Computed values

ordered GeSe0.25S0.75 (P-1), Be_Ge, ordered alloy, Wyckoff position 2i, coordinated by 3 S at an average distance of 2.44 Å
functional: HSE06
remark: this charge state isn't settled
shortest Be–S separation, defect charge 0: 2.01 angstrom
displacement of Be from the lattice site in charge state 0: 0.96 angstrom
shortest Be–S separation, defect charge -2: 2.11 angstrom
displacement of Be from the lattice site in charge state -2: 0.44 angstrom